We ran LAK with a full core hole on r2SCAN geometries on an O atom (neighbours Ga at 1.84 Å (which has 4 O), Zn at 1.89 Å (4 O), Ga at 1.90 Å (4 O); 2.04 Å from the defect) at an O vacancy (charge +2; the missing O was bonded to 1 Ga and 2 Zn; nearest metals Zn at 1.9 Å, Ga at 2.2 Å, Zn at 2.6 Å, Ga at 3.2 Å and Ga at 3.9 Å) in non-crystalline Ga-Zn oxide of metal composition Ga:Zn = 1:2 (broadening = 1 eV, energy calibrated to expt. ZnO peak) (remark: such values missed their lab check; a learned potential made the glass; includes a lasting rearrangement of the glass) and found that its O K-edge onset energy (σ = 0.25 Mb) is 532.42 eV, its O K-edge XAS intensity-weighted average energy (IWAE, 528–548 eV) is 538.54 eV, its E_peak (O K-edge XAS, peak 1 of 3) is 535.0 eV, its photon energy of O K-edge absorption peak 2 of 3 is 543.5 eV and its energy of the 3rd of 3 peaks in the O K-edge XAS spectrum is 547.0 eV.
When an H atom (of a hydroxyl; nearest O at 1.110 and 1.260 Å; its O has Ga at 1.83 Å (which has 4 O), In at 2.16 Å (6 O), In at 2.26 Å (7 O)) at interstitial H (charge +1; as a hydroxyl; nearest metals Ga at 2.4 Å, Ga at 2.5 Å, In at 2.6 Å, In at 2.6 Å and In at 2.7 Å) in non-crystalline In-Ga oxide of metal composition In:Ga = 1:1 is calculated with LAK on r2SCAN geometries (remark: such values missed their lab check, which had only other elements; a learned potential made the glass), the ²H quadrupolar coupling constant (C_Q) is 0.047 MHz and the asymmetry parameter of the nuclear quadrupole interaction is 0.28.
When an N atom (bonded to 2 C and Hf; one of 2 alike) of intact adsorbed HfCp(NMe2)3 on bare NiAl(110) (coverage 1.08 per nm²) is calculated with RPBE ΔSCF on r2SCAN+rVV10 geometries (remark: not checked against measurements; the hole is probably overscreened in this small cell; a charge-transfer final state, so the main line may lie higher), the core-level N 1s binding-energy shift (relative to N bonded to 2 C and Hf in gaseous HfCp(NMe2)3, a mean over 3 such atoms, after adding the adsorbate-free surface's work function) is 0.85 eV.
We ran optB88-vdW//rev-vdW-DF2 on the reaction Ru(C2H5)Cp(CO)2* → Ru(C2H5)(CO)2* + (Cp)* on Ru(0001) precovered with 3.1 C2H5 per nm² (1.59 nm² of surface per periodic cell) (remark: the same calculation in rev-vdW-DF2 missed its lab check on clean surfaces' barriers; the barrier may be too high, as the path starts above the reactants' lowest state; the path may rise further; only an estimate, as no saddle converged) and found that its activation energy from the adsorbed reactant is 0.73 eV.
When the ligand transfer F* + HCl → Cl* + HF, which hands Cl to a top In atom (originally bonded to 6 F) on InF3(01-12) (1.17 nm² cell) is calculated with rev-vdW-DF2//r2SCAN+rVV10 (remark: r2SCAN+rVV10 missed its lab check on barriers; a more strongly bound state lies off this path), the effective barrier including desorption, defined as the largest rise from any state to a later state is 0.62 eV.
When H in an interstitial position neighboring La at the Hf position in ordered Hf0.5Zr0.5O2 (space group Pc, no. 7) (polar orthorhombic phase, Hf and Zr in alternate (001) planes, charge -1, spin 1/2, about C1 symmetry, nucleus: Zr with 7 O at 2.07 to 2.30 Å, with the most spin) is calculated with DD-PBE0 on HSE06 geometries (remark: hardly checked against measurements for such a metal; this charge is never the stable one; much of the isotropic part may be the PAW potential's error; the isotropic part is numerically unsure by about 3 MHz; the orbital term is left out, and may be large; the isotropic part lacks core polarization), the isotropic hyperfine parameter a for zirconium-91 is 22.6 MHz.
We ran LAK on r2SCAN geometries on an O atom (bonded to 1 Ga and 3 Zn; 3.18 Å from the defect) at interstitial H (charge -1; as a hydroxyl; nearest metals Zn at 2.6 Å, Zn at 2.6 Å, Zn at 2.6 Å, Ga at 2.7 Å and Zn at 2.7 Å) in a-InGaZnO (In:Ga:Zn = 1:3:6) (remark: such values missed their lab check; a learned potential made the glass; metals trap two of the electrons, and in HSE06 such forms are almost never as stable as charge +1; includes a lasting rearrangement of the glass; the sign means little, as η is near 1) and found that its C_Q(¹⁷O) is 3.43 MHz.
We ran r2SCAN on a Ga atom (bonded to 6 O; to 5 O without the defect; 3.04 Å from the defect) at an O vacancy (charge +2; the missing O was bonded to 1 In and 2 Ga; nearest metals Ga at 1.7 Å, Ga at 2.0 Å, In at 2.5 Å, Ga at 3.0 Å and Ga at 3.0 Å) in non-crystalline In-Ga oxide of metal composition In:Ga = 1:2 (remark: not checked against measurements; a learned potential made the glass; without the cell's charged background, about 0.2 eV higher per unit of positive charge; with the core hole its sign may differ) and found that its initial-state Ga 1s core-level shift (CLS) from the mean Ga binding energy in the defect-free film is -0.20 eV and its initial-state ΔBE(Ga 1s) vs. the same atom without the defect is -0.22 eV.
We ran r2SCAN on HSE06 geometries on W at the Hf position neighboring Lu at the Hf position in monoclinic HfO2 (space group P2_1/c, no. 14) (charge -1, spin 1, about C1 symmetry, nucleus: O with 2 Hf at 2.04 to 2.10 Å and 1 W at 2.07 Å, 2.07 Å from the atom with the most spin) and found that its ¹⁷O nuclear quadrupole coupling e²Qq/h is -2.77 MHz and its integrated spin magnetization in the atom's Voronoi volume is 0.084 electrons.
We ran transition-state theory on r2SCAN+rVV10 on the reaction B(CH3)3(g) → B(CH3)2* + CH3* (dissociative adsorption) at neighbouring atoms of two dimers in one row (bare Si and bare Si) on otherwise H-passivated Si(001)-2×1 surface (cell cross-section 2.36 nm² parallel to the surface) (remark: this method missed its lab check on barriers) and found that its log10 of the rate constant in s⁻¹ from the adsorbed state at 400 °C is 11.3, its log10 of the rate constant in s⁻¹ from the adsorbed state at 600 °C is 11.6, its log10 of the rate constant in s⁻¹ from the adsorbed state at 800 °C is 11.9 and its log10 of the rate constant in s⁻¹ from the adsorbed state at 1000 °C is 12.0.
We ran RPBE-D3//r2SCAN+rVV10 on SiHCl3/fluorinated rutile-SnO2(110) (F_t 4.7 nm⁻², F_br 4.7 nm⁻²) (adsorbed as the whole molecule, 0.78 per square nanometre) (remark: not checked against measurements; depends on the slab's thickness; at best metastable, as a reacted form is lower in r2SCAN+rVV10) and found that its E_ads (negative for stable adsorption) is -0.33 eV.
We ran r2SCAN+rVV10 on a Si dangling bond with three Si back-bonds in the near-interface region of Si(001) covered by Al2O3 (0.9 Å into the Si from interface 1, the upper (001) face of Si against Al2O3, total charge 0, reaction: Si-H + NH3 → Si-NH2 + H2) (remark: one path at one site in one model; an end point may not be fully relaxed; not checked against measurements) and found that its ΔE of the final state (reference: passivated site alone at q = 0 and free NH3) is -0.15 eV.
We ran r2SCAN on interstitial Ar (Ar_i) diffusion in rhombohedral LaAlO3 (space group R-3c, no. 167) (path: the lowest for long-range travel, charge 0) (remark: not checked against measurements) and found that its diffusion energy barrier is 1.00 eV.
We ran PBEsol on HSE06 geometries on H in an interstitial position neighboring Ge at the Y position in cubic Y2O3 (space group Ia-3, no. 206) (charge +1, spin 1/2, on the Y site with 6 O at a mean 2.28 Å, about C1 symmetry, nucleus: Ge with 3 O at 1.81 to 1.85 Å, part of the defect and with the most spin) (remark: this charge is never the stable one; the isotropic part lacks core polarization) and found that its isotropic component of the germanium-73 hyperfine tensor is -562 MHz and its uniaxial part (A∥ − A_iso)/2 of the Ge-73 hyperfine tensor is -14.8 MHz.
When wurtzite ZnO with Na on 16.7% of the cation sites and In on 16.7% of the cation sites (stress-free, one quasi-random Zn32Na8In8O48 cell, uniform polarization reversal through the layered hexagonal structure) is calculated with r2SCAN+rVV10, the mean displacement of the anion sublattice relative to the cation sublattice is 1.167 angstrom and the effective anion charge averaged over the switching path is -2.03 e.
We ran RPBE//rev-vdW-DF2 on isomerization of the cyclic adsorbate cyclo[CCHCHCHCHCH]* to ring-opened CHCHCHCHCCH* on Cu(111) (remark: not checked against measurements) and found that its reaction energy at infinite separation of the adsorbed species is 2.14 eV.
When a surface In atom (bonded to 5 O, and to N of the adsorbate; 1.6 Å below the adsorbate-free surface's top heavy atom) beside reacted Hf(NMe2)4 (turned into C8H25HfN4 (with H from the slab, on In and O)) on surface-hydroxylated bixbyite-structured In2O3(111) bearing 3.4 bridge-bonded OH per nm² (at a coverage of 0.56/nm²) is calculated with r2SCAN ΔSCF on r2SCAN+rVV10 geometries (remark: its lab check passed, but had no case like this; its calibration, in a metal, may not carry over; other products may be lower), the BE(In 3d5/2) relative to E_vac of the surface prior to adsorption (single-line experimental calibration) is 448.45 eV.
We ran LDA on a bilayer of WSiGeN4 (N-Si-N-W-N-Ge-N from the bottom) on WSi2N4 sliding from AbBcBbA BcCaCcB to AbBcBbA CaAbAaC stacking (atomic planes listed from the bottom, A/B/C for anions, layers strained to share one in-plane unit cell) (remark: not checked against measurements) and found that its lattice constant a is 2.908 angstrom, its change in the electrostatic potential step (top vacuum minus bottom vacuum) is -308.3 mV, its 2D ferroelectric polarization (half the magnitude of the out-of-plane dipole change per area on switching) is 1.365 pC/m, its sliding barrier (out of AbBcBbA BcCaCcB stacking) is 10.85 meV per unit cell, its sliding barrier per area (out of AbBcBbA BcCaCcB stacking) is 1.482 meV/Å² and its sliding barrier (out of AbBcBbA CaAbAaC stacking) is 10.82 meV per unit cell.
When an O atom (bonded to 1 In, 1 Ga and 2 Zn; 2.83 Å from the defect) at an O vacancy with one H 3.6 Å away (charge -1; as H on metal; the missing O was bonded to 3 In and 1 Ga; the metals nearest to the vacant site are Zn at 1.5 Å, Ga at 1.6 Å, In at 2.5 Å, Zn at 2.8 Å and Zn at 3.5 Å) in a-InGaZnO (In:Ga:Zn = 3:1:2) is calculated with HSE06 on r2SCAN geometries (remark: such values missed their lab check; a learned potential made the glass; it may ionize in a larger cell; metals trap two of the electrons, and in HSE06 such forms are almost never as stable as charge +1), the C_Q(¹⁷O) is -2.21 MHz.
We ran DD-PBE0 on HSE06 geometries on O at the C position neighboring Ge at the Si position in 4H-SiC (space group P6_3mc, no. 186) (4H polytype, charge +1, spin 1/2, on the hexagonal site of C and the quasi-cubic site of Si, about Cs symmetry, nucleus: Si with 4 C at 1.87 to 1.89 Å, 3.09 Å from the atom with the most spin, mean of 2 alike) and found that its integrated spin magnetization in the atom's Voronoi volume is 0.008 electrons.
When an In atom (bonded to 6 O; 2.56 Å from the defect) at interstitial H (charge -1; as a hydroxyl; nearest metals In at 2.6 Å, In at 2.6 Å, Ga at 2.7 Å, In at 2.7 Å and Ga at 3.0 Å) in a-InGaZnO (In:Ga:Zn = 3:2:1) is calculated with r2SCAN (remark: not checked against measurements; a learned potential made the glass; it may ionize in a larger cell; metals trap two of the electrons, and in HSE06 such forms are almost never as stable as charge +1; without the cell's charged background, about 0.2 eV higher per unit of positive charge; with the core hole its sign may differ), the initial-state In 1s core-level shift (CLS) from the mean In binding energy in the defect-free film is 0.11 eV and the initial-state ΔBE(In 1s) vs. the same atom without the defect is -0.06 eV.
We ran r2SCAN on an O atom (bonded to 4 Zn; 2.66 Å from the defect) at an O vacancy holding one H (charge -1; as H on metal; the missing O was bonded to 1 In and 2 Zn; nearest metals Zn at 1.6 Å, Zn at 1.8 Å, In at 1.8 Å, In at 2.8 Å and Zn at 2.8 Å) in a-InGaZnO (In:Ga:Zn = 1:1:4) (remark: such values missed their lab check; a learned potential made the glass; metals trap two of the electrons, and in HSE06 such forms are almost never as stable as charge +1) and found that its C_Q(¹⁷O) is 1.97 MHz and its asymmetry parameter of the nuclear quadrupole interaction is 0.22.
We ran r2SCAN on an O atom (bonded to 4 In at 2.06 to 2.45 Å) in amorphous In-Zn oxide (In:Zn = 5:1) (defect-free, quenched sample 3) (remark: such values missed their lab check; a learned potential made the glass) and found that its C_Q(¹⁷O) is 2.30 MHz and its asymmetry parameter of the nuclear quadrupole interaction is 0.75.
When H interstitial in 3:1:2 (In:W:Zn) amorphous In-W-Zn oxide (q = +1, O–H group with O–Zn = 2.06 Å, O–In = 2.19, 2.65 Å, H···O = 2.34 Å to the next O) is calculated with r2SCAN (remark: a learned potential made the glass; this method's wavenumbers just missed their lab check), the ν_O-H (harmonic) is 3681 cm^-1, the interatomic distance of the O–H bond is 0.971 angstrom and the Bader atomic charge of H is 0.59 e.
We ran HSE06 on H in an interstitial position neighboring Si at the In position in ZB InP (charge +1, spin 1/2, about C3v symmetry, nucleus: Si with 1 H at 1.75 Å and 3 P at 2.27 Å, part of the defect, 3.33 Å from the atom with the most spin) (remark: this charge is never the stable one) and found that its integrated spin magnetization in the atom's Voronoi volume is 0.248 electrons, its s contribution to the site's PAW-sphere spin magnetisation is 0.043 electrons, its p contribution to the site's PAW-sphere spin magnetisation is 0.135 electrons and its d-orbital spin population in the atom's PAW sphere is 0.001 electrons.
When a surface O atom (bonded to H and Ta, and to Al of the adsorbate; 0.7 Å below the adsorbate-free surface's top heavy atom; one of 2 alike) beside the adsorbed product of the step O-H* + O-AlMe(OiPr)* → (O)2Al(OiPr)* + CH4 (earlier: AlMe2(OiPr) monomer binds at O-H and loses Me as CH4) on amorphous Ta2O5 bearing 4.7 OH groups per square nanometer (at a coverage of 0.79/nm²) is calculated with PBEsol ΔSCF on r2SCAN+rVV10 geometries (remark: its lab check passed, but had no case like this; one small patch, and a learned potential made the glass; the surface is metastable, as it has a lower form; the product may have lower forms), the BE(O 1s) relative to E_vac of the surface prior to adsorption (single-line experimental calibration) is 537.68 eV and the O 1s BE shift from the substrate signal is 2.34 eV.
When wurtzite Zn0.67Mg0.33O with Ti on 4.17% of the cation sites and compensating vacancies on 4.17% of the cation sites (stress-free, one quasi-random Zn28Mg16Ti2O48 cell, lowest unconstrained path found for polarization reversal in 48 formula units) is calculated with r2SCAN+rVV10 (remark: not checked against measurements), the ferroelectric switching energy barrier is 4.7 meV per formula unit.
We ran harmonic transition-state theory on r2SCAN+rVV10//rev-vdW-DF2 on the surface dissociation step CH3CH2CH2CH* + * → CH3CH2CH2C* + H* on Al/Ru-terminated RuAl(110) (remark: the same calculation in rev-vdW-DF2 missed its lab check on barriers; no saddle was found on the path; the slab's lower magnetic state isn't used) and found that its log10(k_f/s⁻¹) at 200 °C is 11.5, its log10(k_f/s⁻¹) at 300 °C is 12.0, its log10(k_f/s⁻¹) at 400 °C is 12.3 and its log10 of the reverse rate coefficient in s⁻¹ per surface site at 300 °C, for unit coverages of the reacting species is 3.1.
We ran LDA on rutile TiO2 with 2 Ti replaced by Gd and 1 oxygen vacancy in a supercell of 16 formula units (lowest-energy configuration found, relaxed to zero stress, space group P1, parent rutile axes with a ≤ b) (remark: the same calculation in r2SCAN+rVV10 missed its lab check; the rutile cell is partly reconstructed; the rutile cell can't hold a distortion that may lower it; the cell is polar, so this may be a frozen ferroelectric's response; undoped rutile TiO2 comes out much too soft) and found that its soft-mode dielectric strength normalised to the sum over all polar phonons (E ∥ b) is 0.11.
When Zn at the Al position neighboring Mg at the Al position in wurtzite AlN (charge +1, spin 3/2, about C1 symmetry, nucleus: Al with 4 N at 1.87 to 1.91 Å, 1.91 Å from the atom with the most spin, mean of 2 alike) is calculated with PBEsol on HSE06 geometries (remark: the ground state is unsure), the ²⁷Al C_Q is 4.25 MHz and the integrated spin magnetization in the atom's Voronoi volume is 0.000 electrons.
We ran rev-vdW-DF2 on CH2CHCH2-precovered Mo(110) (2.7 CH2CHCH2 per nm²) with adsorbed HI (1.12 nm² of surface per periodic cell) and found that its shortest I–Mo bond length between adsorbate and surface is 2.80 angstrom and its length of the I–H bond in the adsorbed state is 1.82 angstrom.
When diffusion of the pair of substitutional W and a vacancy on Cu sites along the (211) twin boundary in θ-CuAl2 is calculated with PBEsol (remark: not checked against measurements; the defect's lowest form includes an antisite, and might come apart; a path might leave an antisite behind; may depend on the cell's width; a lower path may exist), the migration energy barrier in the [01-1] direction is 1.75 eV, the migration barrier in the plane, perpendicular to [01-1] is 1.75 eV, the lowest activation energy for migration along the boundary minus that in the bulk is 0.90 eV and the migration barrier in the easiest direction minus the bulk's, plus the segregation energy is -0.28 eV.